Computed values

Compound  Symmetry  Theory  States at the Fermi level per eV per atom of its element (Sr 4d)  States at the Fermi level per eV per atom of its element (Zn 3d)  States at the Fermi level per eV per atom of its element (Al 3p)
orthorhombic Sr3Zn3Al8  Immm, #71  DFT-r2SCAN  0.55  0.013  0.27